## amorphous In-Zn oxide (In:Zn = 1:2), Zn atom (bonded to 4 O; 2.50 Å from the defect) at interstitial H (charge +1; as a hydroxyl; nearest metals Zn at 2.3 Å, Zn at 2.5 Å, Zn at 2.5 Å, In at 2.6 Å and Zn at 2.7 Å)
r2SCAN results
remark: such values missed their lab check; a learned potential made the glass
quadrupole coupling C_Q of ⁶⁷Zn: 27.3 MHz
field-gradient asymmetry η: 0.38

## non-crystalline In–Ga–Zn oxide with [In]:[Ga]:[Zn] = 1:3:6, O atom (bonded to 2 Ga and 1 Zn; 2.68 Å from the defect) at an O vacancy holding two H (charge +2; as one H on metal and a hydroxyl; the missing O was bonded to 2 Ga and 1 Zn; nearest metals Ga at 1.8 Å, Ga at 1.9 Å, Zn at 2.6 Å, Zn at 3.2 Å and Ga at 3.4 Å)
LAK on r2SCAN geometries results
remark: such values missed their lab check; a learned potential made the glass
quadrupole coupling C_Q of ¹⁷O: 5.51 MHz